Calculated properties

crystal; symmetry; method; remark; energy relative to the fluorite structure [meV/atom]
anatase hafnia; I41/amd; PET-OMat-S+D3(BJ) (machine-learned potential); -; -38.48
tetragonal zirconium dioxide; -; DFT-PBE; -; -34.80
ThO2; Pnma; SevenNet-l3i5 (machine-learned potential); -; 154.1
calcium fluoride (CaF2); P4/mmm; DFT-PBE; doubtful: it includes the strain energy of another functional's geometry; 243.6